Calculated properties

With r2SCAN, we obtain for La2NiGaSi2 [#44] a nearest neighbours (Ni–Si) of 2.31 Å, a nearest neighbours (Ga–Si) of 2.47 Å, a nearest neighbours (La–Si) of 3.10 Å and a nearest neighbours (La–Ni) of 3.11 Å.
With r2SCAN, we obtain for BaLaPt2 [#123] an interband ε2 (3 eV) of 14 and an interband ε2 (5 eV) of 9.5.
With r2SCAN, we obtain for AuGaSi [C2/m] a field gradient Vzz (Ga) of -7.21 ×10²¹ V/m², a field gradient's asymmetry (Ga) of 0.35, a quadrupole coupling size (Ga) of 29.8 MHz, a highest NQR line (Ga) of 15.2 MHz, a field gradient Vzz (Si) of -2.79 ×10²¹ V/m² and a field gradient's asymmetry (Si) of 0.52.
Calculations on Hf2Mn3Fe [#166] with r2SCAN yield an elastic constant (C11) of 198 GPa, an elastic constant (C12) of 55.8 GPa, an elastic constant (C13) of 53.3 GPa, an elastic constant (C33) of 232 GPa, an elastic constant (C44) of 80.7 GPa and an elastic constant (C14) of 9.4 GPa.
With r2SCAN, we obtain for Ni2In9 [#10] an interband ε2 (0.5 eV) of 156, an interband ε2 (0.75 eV) of 93, an interband ε2 (1 eV) of 58, an interband ε2 (1.25 eV) of 45, an interband ε2 (1.5 eV) of 36 and an interband ε2 (2 eV) of 24.
With r2SCAN, we obtain for Au4Al3Sn [#25] an interband ε2 (0.5 eV) of 105, an interband ε2 (0.75 eV) of 65, an interband ε2 (1 eV) of 51, an interband ε2 (1.25 eV) of 33, an interband ε2 (1.5 eV) of 26 and an interband ε2 (2 eV) of 21.
Calculations on C10H8O8Zn [#15] with r²SCAN+rVV10 yield a gap slope with pressure of -56.4 meV/GPa, a theoretical gap slope with log volume of 1.25 eV, a theoretical least direct gap slope with log volume of 1.02 eV and a hydrostatic bulk modulus of 22.1 GPa.
With r2SCAN, we obtain for CuAl [#11] a wavelength (dip in reflectance) of 670 nm and a reflectance (dip in reflectance) of 62 %.